First-principles data

PbCuK₂N₆O₁₂ (space group Fmmm), Vac_O× center, 44-atom supercell, referenced to the pure elements by r2SCAN (remark: doubtful: this method may have relaxed the cell to another structure than the given one) => formation energy E_f 2.0 eV
cuprite (Cu₂O), Cr_Cu center, 1/16 substitution by PBEsol => net magnetic moment of the simulation cell (spin only) 4.97 Bohr magnetons, highest spin moment of any atom 2.924 Bohr magnetons
Fe3Co3Pt2Ni2 (space group P4mm) by PBEsol => bulk modulus B_0 234 GPa
Nb5AlSn2 (space group I4/mcm), (101) surface, 6.9 Å film by PBEsol => work function 4.1 eV